DFT results

- Cr₄AuGeC₂ (space group P-6m2): r²SCAN density of states within about 0.2 eV of the Fermi level 0.872 states/eV per atom, shear modulus (Hill average) 86.19 GPa, Young's modulus (Hill average) 228.3 GPa, elastic constant C11 348.0 GPa, elastic constant C12 144.3 GPa, elastic constant C13 154.9 GPa
- SnSi5C6 (space group P-4m2): GGA-PBEsol volume 11.2 Å³/atom
- SbB₃P₃As (space group Cm): r²SCAN mean distance from the Sb site to its 4 nearest neighbours 2.914 Å
- SnWSSe₃ (space group Pm): MS-PBEl (remark: doubtful: it includes the strain energy of another functional's geometry) formation energy -0.22 eV/atom
- Sc₅Bi₄S (space group Immm): PET-MAD-S 1.6 (machine-learned potential) (remark: without LO-TO splitting) highest zone-center phonon 250 cm-1
- B20 MnSi (space group P213): PBEsol+DMFT largest lasting moment of a d shell in the paramagnet 0.795 μB, largest instantaneous moment of a d shell 2.037 μB, mass enhancement of the quasiparticles 1.984
- NbW₇ (space group P4/mmm), 16 GPa: GFN1-xTB (tight binding) volume 16.0 Å³/atom
- ordered SnHg₃Se₃Te₀.₅S₀.₅ (space group Imm2): GGA-PBEsol volume 23.8 Å³/atom
- HfTi4N5 (space group Immm), -0.5% uniaxial strain along [010]: GFN1-xTB (tight binding) energy relative to the unstrained cell 0.096 meV/atom, uniaxial stress, positive in tension -1.571 GPa
- Cs₂US₄ (space group I4/mmm): r²SCAN+D4 (remark: doubtful) static dielectric constant 18.2
- Sc4SSeTe4 (space group Cm): DD-RSH-CAM computed smallest direct gap 1.357 eV
- LuFeSi (space group P4/nmm): HSE formation energy -0.28 eV/atom
- Cu₂ZnSiS₂Se₂ (space group Fmm2), 12 GPa: GGA-PBEsol computed smallest direct gap 1.249 eV
- VMo₄Sn (space group Cmmm), 6 GPa: r²SCAN volume 15.6 Å³/atom
- CaSnO₂ (space group Pmmn): DFT-LDA (remark: doubtful: it includes the strain energy of another functional's geometry) formation energy -2.28 eV/atom
- IrTi₇ (space group Fm-3m): GGA-PBEsol formation energy -0.12 eV/atom
- Pb₇S₃Se₃Te (space group R3m), -2% (0001) biaxial strain: GGA-PBEsol volume 27.3 Å³/atom
- CdGa₂GeAs₄ (space group I-42m): r²SCAN-L computed band gap 0.20 eV
- YbFeIn₅ (space group P4/mmm): MACE-MPA-0 (machine-learned potential) (remark: not the ground state) volume 23.3 Å³/atom
- MgBAsO₅ (space group P3₁21): HSE volume 10.3 Å³/atom
- TiReFe₄ (space group F-43m): vdW-DF2 density of states within about 0.2 eV of the Fermi level 1.681 states/eV per atom, spin polarisation near the Fermi level 2.71 %, largest spin moment on one atom 1.399 μB
- Zr₃IrCo₂ (space group P-3m1): PBEsol+DMFT (remark: not the ground state) largest lasting moment of a d shell in the paramagnet 0.765 μB, largest instantaneous moment of a d shell 1.551 μB, mass enhancement of the quasiparticles 1.808
- plutonium(III) oxysulfide (Pu₂O₂S) (space group P-3m1), +1.6% [0001] uniaxial strain: r²SCAN magnetic moment 2.00 μB/atom
- LaPt (space group P63/mmc): DFT-LDA formation energy -1.07 eV/atom [lab value: LaPt (Cmcm): formation enthalpy = -199 kJ/mol (298 K, high temperature calorimetry)]